{"formula": "diamond cubic Si", "sg": "Fd-3m", "case": "Ga on Si's site next to interstitial Mn, charge +1, spin 5/2, about C3v symmetry", "xc": "DD-PBE0 on HSE06 geometries", "net spin on all the Ga atoms [electrons]": 0.07, "net spin on all the Mn atoms [electrons]": 3.88, "net spin on all the Si atoms [electrons]": 1.05}
{"formula": "HfZrO4", "sg": "Pc", "case": "Ga on Hf's site next to Ta on Hf's site, polar orthorhombic phase, Hf and Zr in alternate (001) planes, charge -1, spin 1/2, about C1 symmetry", "xc": "PBEsol on HSE06 geometries", "net spin on all the Ga atoms [electrons]": 0.00, "net spin on all the Hf atoms [electrons]": 0.03, "net spin on all the O atoms [electrons]": 0.25, "net spin on all the Ta atoms [electrons]": 0.54, "net spin on all the Zr atoms [electrons]": 0.17}
{"formula": "GaP", "case": "substitutional magnesium impurity at the gallium site adjacent to a substitutional magnesium impurity at the gallium site (Mg_Ga–Mg_Ga), q = -1, S = 1/2, approximately C_2v symmetry", "xc": "PBEsol on HSE06 geometries", "remark": "probably depends on the cell's size", "net spin on all the Ga atoms [electrons]": 0.09, "net spin on all the Mg atoms [electrons]": 0.04, "net spin on all the P atoms [electrons]": 0.86}
{"formula": "GaN", "case": "ruthenium at an interstitial site (Ruᵢ), +1 charge state, S = 1/2, symmetry close to Cs", "xc": "HSE06", "remark": "this charge is never the stable one", "net spin on all the Ga atoms [electrons]": 0.04, "net spin on all the N atoms [electrons]": 0.22, "net spin on all the Ru atoms [electrons]": 0.74}